Calculated properties

TaCr3Si4 (R3), +1% uniaxial strain along [0001] by revPBE -> mean atomic volume 13.4 Å³/atom